Task: estimate the DFT-r2SCAN result for Zr2Nb2Mn6ZnGa (P-3m1).
Answer: ρ 7.29 g/cm3, E_hull (compound itself excluded from the hull) 31 meV atom⁻¹, cohesive energy 4.17 eV per atom and DOS(EF) 0.70 per eV per atom

Task: estimate the DFT-r2SCAN result for tetragonal lithium yttrium sulfide (LiYS2) (I-42d, no. 122).
Answer: computed E_gap 3.3 eV

Q: What does r²SCAN+DMFT at 600 K with a fixed double counting, paramagnetic give for monoclinic intermetallic NiPd2Au2 (C2/m, no. 12) (double counting: fixed, bands: r2scan, kelvin: 600)?
A: The DMFT gap in the paramagnetic phase is 0.0 eV, the largest long-time local moment (z component, paramagnetic DMFT) is 0.70 Bohr magnetons and the largest equal-time local moment ⟨m_z²⟩^(1/2) from dynamical mean-field theory (DMFT) is 1.03 Bohr magnetons.

Task: estimate the DFT-r2SCAN result for colquiriite-type LiCaFeF6 (10-12).
Answer: valence band maximum below the vacuum level 7.6 eV

Q: What does DFT-r2SCAN give for trigonal scandium zirconium nitride (Sc4ZrN2) (P3m1, no. 156)?
A: The heat of formation is -1.2 eV per atom.

Task: estimate the DFT-r2SCAN result for zinc-blende cuprous chloride (210) (F-43m, no. 216) (remark: perhaps lowered by a distortion).
Answer: surface formation energy 0.1 J m⁻²

Task: estimate the DFT-HSE06 result for La2HfTcO7 (C2221).
Answer: computed E_gap 3.1 eV

Q: What does r²SCAN+U give for monoclinic copper nickel chloride (Cu2NiCl6) (C2/m, no. 12)?
A: The volume is 22 A^3/atom.

Task: estimate the r²SCAN+rVV10 result for monoclinic zinc gallium hafnium sulfide (ZnGa2HfS6) (C2, no. 5).
Answer: volume 22 A^3/atom

Q: What does DFT-r2SCAN give for orthorhombic zinc iron sulfide (ZnFe2S4) (Pmn21, no. 31)?
A: The bulk modulus K is 36 GPa.

Q: What does r²SCAN+rVV10 give for SrSnO2 (Pbca)?
A: The volume is 18 A^3/atom.

Task: estimate the DFT-r2SCAN result for monoclinic K3AlGe2Ta4O17 (C2/m, no. 12).
Answer: bulk modulus K 210 GPa

Task: estimate the DFT-r2SCAN result for hexagonal intermetallic TaZn (P63/mmc, no. 194).
Answer: ρ 13.22 g/cm3, E_hull (compound itself excluded from the hull) -2 meV atom⁻¹, cohesive energy 4.86 eV per atom and DOS(EF) 0.38 per eV per atom

Task: estimate the DFT-r2SCAN result for CsCl-type TiZn.
Answer: magnetic moment per atom 0.0 μ_B/atom

Task: estimate the r²SCAN+rVV10 result for HfS2 (P63/mmc).
Answer: vacuum potential step across an isolated monolayer 0.00 eV

Q: What does DFT-r2SCAN give for hexagonal intermetallic Co5Ni (11-21) (P-62m, no. 189)?
A: The surface formation energy is 2.5 J m⁻².